DFT results

BaOsN3 (space group Pmc21) by HSE06 (remark: doubtful: it includes the strain energy of another functional's geometry) → energy of formation -0.1 eV/atom
YScCS (space group P63mc) by PET-OMAD-S (machine-learned potential) → energy of formation -1.3 eV/atom
TaPd6Al (space group P4/mmm) by SG4 → energy of formation -0.6 eV/atom
Mn3Ni7 (space group C2/m) by r2SCAN (remark: not the ground state) → energy of formation -0.2 eV/atom
In2Au4SbAs (space group I4/mmm) by LDA (remark: doubtful: it includes the strain energy of another functional's geometry) → energy of formation -0.1 eV/atom
Cu3Ni2AgIn2 (space group R3m) by BEEF-vdW → energy of formation 0.1 eV/atom
BiRhF6 (space group R-3) by HSE06 → energy of formation -2.1 eV/atom
Sc3AlGaN5 (space group Imm2) by LDA (remark: doubtful: it includes the strain energy of another functional's geometry) → energy of formation -1.9 eV/atom
BeCd3TeS3 (space group Amm2) by HSE06 → energy of formation -0.7 eV/atom
TaPd (space group Pm-3m) by RPA@r2SCAN → energy of formation 0.0 eV/atom
CoPd6Al (space group P4/mmm) by r2SCAN (remark: not the ground state; doubtful) → energy of formation -0.3 eV/atom
Mn2Pt3Pd3 (space group P1) by r2SCAN (remark: doubtful: it includes the strain energy of another functional's geometry) → energy of formation -0.3 eV/atom